{"compound": "TiHfS₂Se₂", "space_group": "P2/m", "system": "two-dimensional structure, 2-layer slab", "method": "r²SCAN", "density of states within about 0.2 eV of the Fermi level [states/eV per atom]": 0.067}
{"compound": "WVGe₂Si₂(110)", "space_group": "P4/mmm", "system": "thickness t = 4.6 Å", "method": "GGA-PBEsol", "density of states within about 0.2 eV of the Fermi level [states/eV per atom]": 0.768}
{"compound": "VMoGe4", "space_group": "P21/m", "system": "(010) surface, 3.4 Å film", "method": "GGA-PBE", "mean distance to the nearest neighbour [Å]": 2.532, "distance between the film's outermost nuclei [Å]": 1.956, "shortest distance between two atoms [Å]": 2.513}
{"compound": "Ti3NbAl2C2", "space_group": "P3m1", "system": "N substituting for C (next to 6 Ti), 1 in 8", "method": "GGA-PBE", "remark": "doubtful: the average over energy may be far from the value at the Fermi level itself, and can even change the other way", "density of states within about 0.4 eV of the Fermi level [states/eV per atom]": 0.371}
{"compound": "Ni (nickel)", "space_group": "Fm3̄m", "method": "GGA-PBEsol", "density of states within about 0.4 eV of the Fermi level [states/eV per atom]": 1.506, "spin polarisation near the Fermi level [%]": -66.73, "largest spin moment on one atom [μB]": 0.644, "experimental value": "ordered moment 0.6 μB (fcc, for Ni, 0 K, neutron diffraction)"}
{"compound": "SnGe₂", "space_group": "P3m1", "method": "r²SCAN", "density of states within about 0.2 eV of the Fermi level [states/eV per atom]": 0.036}
{"compound": "ordered In₀.₅Ga₀.₅P", "space_group": "R3̄m", "method": "GGA-PBEsol", "density of states within about 0.4 eV of the Fermi level [states/eV per atom]": 0.464}
{"compound": "LaSb₂As₃", "space_group": "P6̄m2", "system": "neutral v_Sb defect, 24-atom host supercell", "method": "GGA-PBE", "mean outward shift of the defect site's first shell of neighbours [Å]": 0.099, "largest shift of a host atom [Å]": 0.224}